DFT results

- OH-terminated m-ZrO$_2$($\bar{1}$11) (4.5 bridging OH nm⁻²), surface Zr atom (bonded to 6 O, and to Cl of the adsorbate; 1.5 Å below the adsorbate-free surface's top heavy atom; one of 2 alike) beside intact adsorbed SiHCl3, coverage = 0.75/nm2: PBEsol ΔSCF on r²SCAN+rVV10 geometries (remark: its lab check passed, but had no case like this; its calibration, in a metal, may not carry over; at best metastable, as a reacted form is lower; a bond of the surface opens; less sure for a transition metal in a compound) Zr 3d5/2 binding energy (referenced to the vacuum level of the adsorbate-free surface, calibrated to one measured line) 185.94 eV